First-principles data

r2SCAN on r2SCAN+rVV10 geometries predicts that one NO molecule in As₂Se₃ glass (at one cell's bottleneck, centred 2.6 Å from the nearest atom of the undisturbed glass, closest contact N to As 2.49 Å) (remark: not checked against measurements; a learned potential made the glass; the search can miss sites where the gas takes an electron or reacts; the gas only turns or shifts at the saddle; the barrier is only a lower bound for its path) has an activation energy for permeation, from the gas phase to the top of the easiest path through the glass of 0.61 eV and a diffusion barrier (highest point on the lowest-barrier path through the glass, relative to the lowest-energy site) of 0.70 eV.
r2SCAN on r2SCAN+rVV10 geometries predicts that one He atom in amorphous SiO_x (x = 1.75) in a supercell of composition Si₄₀O₇₀ (at one cell's bottleneck, in a ring of 7 Si and 7 O atoms, centred 2.07 Å from the nearest atom of the undisturbed glass, closest contact He to O 2.28 Å) (remark: not checked against measurements; the glass is a bond-switching model) has an activation energy for permeation, from the gas phase to the top of the easiest path through the glass of 0.42 eV.
rev-vdW-DF2 on r2SCAN+rVV10 geometries gives one HF molecule in amorphous Si₃₀B₈O₇₂ (borosilicate glass, 4 B : 15 Si) (at one cell's bottleneck, in a ring of 8 Si and 8 O atoms, centred 1.85 Å from the nearest atom of the undisturbed glass, closest contact H to O 1.63 Å) (remark: not checked against measurements; the glass is a bond-switching model) an activation energy for permeation, from the gas phase to the top of the easiest path through the glass of 0.09 eV and a diffusion barrier (highest point on the lowest-barrier path through the glass, relative to the lowest-energy site) of 0.58 eV.
r2SCAN on r2SCAN+rVV10 geometries predicts that one HF molecule in GeS₂ glass (at one cell's bottleneck, centred 2.71 Å from the nearest atom of the undisturbed glass, closest contact H to S 2.42 Å) (remark: not checked against measurements; a learned potential made the glass) has an activation energy for permeation, from the gas phase to the top of the easiest path through the glass of 0.00 eV and a diffusion barrier (highest point on the lowest-barrier path through the glass, relative to the lowest-energy site) of 0.33 eV.
rev-vdW-DF2 on r2SCAN+rVV10 geometries predicts that one Kr atom in TiSi₂O₆ glass (at one cell's bottleneck, in a ring of 2 Ti, 4 Si and 6 O atoms, centred 1.86 Å from the nearest atom of the undisturbed glass, closest contact Kr to O 2.73 Å) (remark: not checked against measurements; a learned potential made the glass) has an activation energy for permeation, from the gas phase to the top of the easiest path through the glass of 2.00 eV and a diffusion barrier (highest point on the lowest-barrier path through the glass, relative to the lowest-energy site) of 2.21 eV.
PBE0-D3(BJ) on r2SCAN+rVV10 geometries predicts that one NO molecule in amorphous SiO₂ containing one OH for every six silicon atoms (simulated as Si₃₆O₇₅H₆) (at one cell's bottleneck, centred 1.18 Å from the nearest atom of the undisturbed glass, closest contact O to H 2.03 Å) (remark: not checked against measurements; the glass is a bond-switching model; the search can miss sites where the gas takes an electron or reacts; what the saddle joins is unconfirmed; the top is approximate, as no saddle converged) has an activation energy for permeation, from the gas phase to the top of the easiest path through the glass of 0.63 eV and a diffusion barrier (highest point on the lowest-barrier path through the glass, relative to the lowest-energy site) of 0.89 eV.
r2SCAN on r2SCAN+rVV10 geometries predicts that one NO molecule in porous OSG (SiCOH) with CH3/Si = 2/3 (Si₂₇C₁₈O₄₅H₅₄ cell) (at one cell's bottleneck, centred 2.6 Å from the nearest atom of the undisturbed glass, closest contact N to H 2.72 Å) (remark: not checked against measurements; the glass is a bond-switching model; the search can miss sites where the gas takes an electron or reacts; the top is approximate, as no saddle converged) has an activation energy for permeation, from the gas phase to the top of the easiest path through the glass of -0.03 eV and a diffusion barrier (highest point on the lowest-barrier path through the glass, relative to the lowest-energy site) of 0.06 eV.
rev-vdW-DF2 on r2SCAN+rVV10 geometries gives one Ne atom in amorphous Ga2O3 (remark: not checked against measurements; a learned potential made the glass; in some cells the barrier is only a lower bound for its path, or one of the path's saddles is unconfirmed, so the barrier may be too low, or a lower path may be missing) a median permeation activation energy EP (5 cells, maximum along the most favorable pathway through the glass, measured from the free gas) of 2.50 eV and a median migration energy Em of 5 model cells (deepest site to the peak of the lowest-barrier path across the glass) of 2.19 eV.
r2SCAN on r2SCAN+rVV10 geometries gives one He atom in CaMgSi₂O₆ glass (at one cell's bottleneck, centred 1.92 Å from the nearest atom of the undisturbed glass, closest contact He to Ca 2.14 Å) (remark: not checked against measurements; a learned potential made the glass; bonds of the glass change; what the saddle joins is unconfirmed; the barrier is only a lower bound for its path) an activation energy for permeation, from the gas phase to the top of the easiest path through the glass of 0.94 eV and a diffusion barrier (highest point on the lowest-barrier path through the glass, relative to the lowest-energy site) of 0.81 eV.
rev-vdW-DF2 on r2SCAN+rVV10 geometries predicts that one triplet O2 molecule in HfO₂ glass (at one cell's bottleneck, in a ring of 4 Hf and 4 O atoms, centred 1.64 Å from the nearest atom of the undisturbed glass, closest contact O to O 2.11 Å) (remark: not checked against measurements; a learned potential made the glass; bonds of the glass change; the search can miss sites where the gas takes an electron or reacts; for the intact gas, which may also react with the glass; the gas is partly an ion, which semilocal DFT favours; some of the gas's spin passes to the glass; a lower path may be missing) has an activation energy for permeation, from the gas phase to the top of the easiest path through the glass of 2.95 eV and a diffusion barrier (highest point on the lowest-barrier path through the glass, relative to the lowest-energy site) of 1.94 eV.
rev-vdW-DF2 on r2SCAN+rVV10 geometries predicts that one H2 molecule in Si-rich a-SiN:H with 13 at.% H (Si₅₂N₅₆H₁₆ model) (at one cell's bottleneck, in a ring of 7 Si and 6 N atoms, centred 1.87 Å from the nearest atom of the undisturbed glass, closest contact H to Si 1.97 Å) (remark: not checked against measurements; the glass is a bond-switching model) has an activation energy for permeation, from the gas phase to the top of the easiest path through the glass of 1.56 eV and a diffusion barrier (highest point on the lowest-barrier path through the glass, relative to the lowest-energy site) of 1.53 eV.
r2SCAN on r2SCAN+rVV10 geometries predicts that one Ar atom in amorphous SiO_x (x = 1.5) in a supercell of composition Si₄₄O₆₆ (at one cell's bottleneck, in a ring of 10 Si and 9 O atoms, centred 2.53 Å from the nearest atom of the undisturbed glass, closest contact Ar to O 2.73 Å) (remark: not checked against measurements; the glass is a bond-switching model) has an activation energy for permeation, from the gas phase to the top of the easiest path through the glass of 0.49 eV and a diffusion barrier (highest point on the lowest-barrier path through the glass, relative to the lowest-energy site) of 0.55 eV.
r2SCAN on r2SCAN+rVV10 geometries gives one N2 molecule in amorphous Na2Si2O5 (remark: not checked against measurements; a learned potential made the glass; in some cells a lower path may be missing, or what the saddle joins is unconfirmed, or the barrier is only a lower bound for its path, or one of the path's saddles is unconfirmed, so the barrier may be too low) a median permeation activation energy EP (5 cells, maximum along the most favorable pathway through the glass, measured from the free gas) of 1.68 eV and a median migration energy Em of 5 model cells (deepest site to the peak of the lowest-barrier path across the glass) of 1.48 eV.
r2SCAN on r2SCAN+rVV10 geometries gives one Ar atom in Y₂Si₂O₇ glass (at one cell's bottleneck, in a ring of 4 Y, 2 Si and 6 O atoms, centred 1.83 Å from the nearest atom of the undisturbed glass, closest contact Ar to O 2.56 Å) (remark: not checked against measurements; a learned potential made the glass; bonds of the glass change; one of the path's saddles is unconfirmed, so the barrier may be too low) an activation energy for permeation, from the gas phase to the top of the easiest path through the glass of 4.06 eV and a diffusion barrier (highest point on the lowest-barrier path through the glass, relative to the lowest-energy site) of 3.19 eV.
rev-vdW-DF2 on r2SCAN+rVV10 geometries gives one Kr atom in ZrSiO₄ glass (at one cell's bottleneck, in a ring of 1 Zr, 6 Si and 7 O atoms, centred 1.67 Å from the nearest atom of the undisturbed glass, closest contact Kr to O 2.67 Å) (remark: not checked against measurements; a learned potential made the glass) an activation energy for permeation, from the gas phase to the top of the easiest path through the glass of 3.02 eV and a diffusion barrier (highest point on the lowest-barrier path through the glass, relative to the lowest-energy site) of 2.98 eV.
r2SCAN+rVV10 predicts that one Ne atom in MgAl₂O₄ glass (at one cell's bottleneck, in a ring of 4 Al, 1 Mg and 5 O atoms, centred 1.38 Å from the nearest atom of the undisturbed glass, closest contact Ne to O 2.18 Å) (remark: not checked against measurements; a learned potential made the glass; bonds of the glass change) has an activation energy for permeation, from the gas phase to the top of the easiest path through the glass of 2.63 eV, a diffusion barrier (highest point on the lowest-barrier path through the glass, relative to the lowest-energy site) of 2.16 eV and a ZPVE contribution to the permeation energy barrier of 0.04 eV.